First-principles data

According to DD-PBE0 on HSE06 geometries, a defect pair of Hf substituting for Al and Hf substituting for Al in aluminium nitride (charge -1, spin 1/2, about Cs symmetry, nucleus: Al with 4 N at 1.86 to 1.90 Å, 3.3 Å from the atom with the most spin, mean of 2 alike) has an e²qQ/h of ²⁷Al of 2.26 MHz and a Voronoi atomic spin population ρ of 0.007 electrons.